Simulation summary

Task: estimate the HISS result for a silicon atom occupying an aluminum lattice site (site 5 of 8) in trigonal Al2AsP [#156] (sublattice concentration 1/32).
Answer: calculated ε(lowest unoccupied) − ε(highest occupied) 0.000 eV

Task: estimate the HLE17 result for Pb substituting for Fe (site 2 of 2) in RbKFe2Se4 [C2] (1 in 8).
Answer: total magnetic moment per cell 4.006 Bohr magnetons and largest atomic spin magnetic moment 3.443 Bohr magnetons

Q: What does HSE12 give for CaBiO2I [Cmcm]?
A: The calculated min. direct gap is 4.446 eV.

Task: estimate the PET-OMat-S (machine-learned potential) result for a neutral iron-on-gallium antisite defect (site 2 of 2) in cubic AlFe2Ga [#221] (pure-element reservoirs, 32-atom supercell).
Answer: formation energy -0.06 eV

Q: What does PBEsol+DMFT give for double perovskite La2LiO6Ru (remark: not the ground state)?
A: The long-time d-shell moment in the paramagnet (maximum over sites) is 2.325 Bohr magnetons and the max. d-shell μ_inst is 2.646 Bohr magnetons.

Task: estimate the r²SCAN result for Ta5Se8 [C2/m].
Answer: N(E) within ~0.4 eV of EF 0.506 states/eV per atom

Q: What does LDA give for triclinic PSe4Y [#2]?
A: The calculated min. direct gap is 1.131 eV.

Q: What does BLYP give for the (010) surface of VMoO5 [Cm] (9.3 Å film) (remark: doubtful: it includes the strain energy of another functional's geometry)?
A: The surface energy γ is 0.55 J/m².

Q: What does GGA-PBEsol give for a neutral calcium interstitial in rhombohedral Ca2MgZn3 [#166] (pure-element reservoirs, 24-atom supercell)?
A: The formation energy is 1.80 eV.

Task: estimate the GGA-PBEsol result for the (100) surface of Mg2SnSiAs4 [I-4] (6.0 Å film).
Answer: ionization energy 5.08 eV

Q: What does r²SCAN give for trigonal CuHf2Zn6 [#164]?
A: The a-axis length is 5.350 angstrom and the cell length c is 5.581 angstrom.

Task: estimate the r2SCAN+D3(BJ)-ATM result for Li substituting for Zn in CsRb3Zn2Sn2 [Pm] (1 in 8) (remark: doubtful: it includes the strain energy of another functional's geometry).
Answer: substitution energy E_sub 0.24 eV